DFT results

compound & functional & remark & log10 of the compensating charge density in cm⁻³ \\
\hline
WS2, doped with 10^18 cm⁻³ As, grown at 900 °C with anion share 0.1 & VASP (PBEsol) & an upper limit & 12 \\
WSe$_{2}$:Ta ([Ta] = 10^20.6 cm⁻³, growth temperature 600 °C, anion share 0.3) & VASP (PBEsol) & an upper limit & 12 \\